Simulation summary

DFT-r2SCAN predicts that ZrNi2Si(10-12) surface in P63/mmc has a surface energy of 2.24 J m-2. r2SCAN+rVV10 gives Rh2BaSe4(010) surface in Pmmn (remark: may be polar) a surface energy of 1.13 J m-2. r2SCAN+rVV10 gives In3Li3SiTe4Se4(120) surface in Pc (remark: may be polar) a surface energy of 0.46 J m-2. DFT-r2SCAN predicts that Pt3Pd4Ni2(109) surface in I4/mmm has a surface energy of 1.66 J m-2. DFT-r2SCAN predicts that GaCo3Ta3Sb2(010) surface in Imm2 (non-spin-polarized) has a surface energy of 1.41 J m-2. DFT-PBEsol gives AlTa3Si5(111) surface in C2 a surface energy of 2.26 J m-2. DFT-r2SCAN predicts that Ga4ZnCd2Cu4Na(100) surface in P4/mbm has a surface energy of 0.78 J m-2. r2SCAN+rVV10 predicts that TiSc2O5(100) surface in Cmcm has a surface energy of 1.11 J m-2. DFT-r2SCAN gives NbAg8P7N16(100) surface in P-4 a surface energy of 1.54 J m-2. r2SCAN+rVV10 gives Hg10GeTcSe4S8(001) surface in P1 (remark: perhaps lowered by a distortion) a surface energy of 0.19 J m-2. DFT-PBEsol gives Al7Rh5Sc(001) surface in Imm2 a surface energy of 1.74 J m-2. DFT-r2SCAN predicts that Ca2Sr2KN2ClF2(10-17) surface in R3m has a surface energy of 0.54 J m-2.